DFT results

When BiMgGa2O6 (C2/c) is calculated with r2SCAN shifted to the HSE06 gap, the long-wavelength refractive index is 2.37, the high-frequency dielectric constant is 5.60, the RI at 589 nm is 2.32, the Δn (long-wavelength limit) is 0.399, the birefringence at a wavelength of 589 nm is 0.524 and the direct absorption onset at α = 1 μm⁻¹ is 1.01 eV.
When BaPbSe$_2$ (Pmm2, #25) is calculated with r2SCAN+rVV10 shifted to the HSE06 gap, the long-wavelength refractive index is 2.95, the high-frequency dielectric constant is 8.71, the RI at 589 nm is 3.78, the Δn (long-wavelength limit) is 0.188, the birefringence at a wavelength of 589 nm is 0.745 and the direct absorption onset at α = 1 μm⁻¹ is 1.73 eV.
When Zn2Ge3O8 (C2/m) is calculated with r2SCAN shifted to the HSE06 gap, the long-wavelength refractive index is 1.87, the high-frequency dielectric constant is 3.48, the RI at 589 nm is 1.89, the Δn (long-wavelength limit) is 0.043, the birefringence at a wavelength of 589 nm is 0.044 and the ν$_d$ is 51.
We ran r2SCAN+rVV10 shifted to the HSE06 gap on C$_{14}$H$_{18}$ClNO$_2$ (P-1, #2) and found that its long-wavelength refractive index is 1.67, its high-frequency dielectric constant is 2.79, its RI at 589 nm is 1.70, its Δn (long-wavelength limit) is 0.191, its birefringence at a wavelength of 589 nm is 0.211 and its ν$_d$ is 36.
We ran r2SCAN shifted to the HSE06 gap on BiGa$_2$IrO$_8$ (Cmmm, #65) and found that its long-wavelength refractive index is 2.57, its high-frequency dielectric constant is 6.61, its RI at 589 nm is 3.04, its Δn (long-wavelength limit) is 0.362, its birefringence at a wavelength of 589 nm is 0.580 and its direct absorption onset at α = 1 μm⁻¹ is 2.01 eV.
When NpBrCl4 (P-1) is calculated with r2SCAN+rVV10 shifted to the HSE06 gap, the long-wavelength refractive index is 2.09, the high-frequency dielectric constant is 4.37, the RI at 589 nm is 2.42, the Δn (long-wavelength limit) is 0.153, the birefringence at a wavelength of 589 nm is 0.465 and the direct absorption onset at α = 1 μm⁻¹ is 1.85 eV.
When NaTlTcF6 (P-31c) is calculated with r2SCAN shifted to the HSE06 gap, the long-wavelength refractive index is 1.56, the high-frequency dielectric constant is 2.44, the RI at 589 nm is 1.58, the Δn (long-wavelength limit) is 0.001, the birefringence at a wavelength of 589 nm is 0.002 and the ν$_d$ is 41.
When BrLaPd (P-3m1, #164) is calculated with r2SCAN+rVV10 shifted to the HSE06 gap, the long-wavelength refractive index is 3.74, the high-frequency dielectric constant is 14.0, the RI at 589 nm is 1.93, the Δn (long-wavelength limit) is 0.972, the birefringence at a wavelength of 589 nm is 0.351 and the direct absorption onset at α = 1 μm⁻¹ is 1.10 eV.